Calculated properties

SevenNet-l3i5 (machine-learned potential) gives a (110)-oriented surface of SbVSe4 (Imma, no. 74) (5.2 Å film) an E_surf of 0.04 J/m2.

DFT-PBE gives Hf2ZrSnO8 (Cm, no. 8) a cell volume per atom of 14.4 A^3/atom.

PBE+D3(BJ) gives Al4P3As (Cm, no. 8) a computed lowest direct bandgap of 1.710 eV.

DFT-r2SCAN predicts that a (110)-oriented surface of diamond (carbon) (18.9 Å film, hydrogen-capped) has a centre-to-centre vertical distance between the film's highest and lowest atoms other than hydrogen of 17.59 angstrom and a smallest separation between two non-hydrogen atoms of 1.522 angstrom.